fluorite-type CoSi₂, r2SCAN-relaxed structure by DFT-PBEsol -> mean Fermi velocity v_F 7.85 ×10⁵ m/s
B-Ta₂O₅, Y-on-Ta substitution (Y_Ta) by DFT-HSE06 (remark: a charge may not be stable) -> ZPL energy for electron capture by the -1 charge state 3.58 eV, Franck-Condon shift d_FC for capture of an electron by a center of charge -1 1.65 eV, average phonon energy for electron capture in charge state -1 52 meV, HR factor S, lower limit (e⁻ capture, charge state -1) 31.9, configuration-coordinate crossing-point barrier for electron capture by the -1 charge state 0.56 eV, E_em (radiative e⁻ capture, initial charge -1) 1.93 eV
elementary step CH₃NC* → CH₃N* + C* on the Al-terminated (110) surface of γ-phase TiAl by rev-vdW-DF2 -> breaking C-N bond distance at the TS 1.98 Å, modulus of the imaginary harmonic frequency of the transition structure on a rigid slab 413 cm⁻¹, net Bader charge of the adsorbate at the transition state -2.91 e, zero-point energy correction to the forward activation energy -0.06 eV
solution-phase equilibrium [MoO₃(H₃SiO₄)]⁻ ⇄ [MoO₃(H₂SiO₄)]²⁻ + H⁺ (solvent: water), ligand, in any protonation state: silicate by ωB97M-V/C-PCM//B3LYP-D4 with no outer waters and a literature proton hydration energy (remark: the same calculation in ωB97M-V/SMD missed its lab check) -> acidity constant pK_a at 25 °C 16.4